Simulation summary

DFT (r2SCAN) gives a dilute S solute in B20 CoSi [P213] a solution energy of S on the Si site of 1.40 eV, a Si-site substitutional solution enthalpy of S at solute saturation of 2.42 eV and a relaxation volume of S on the Si site of 1.1 Å3.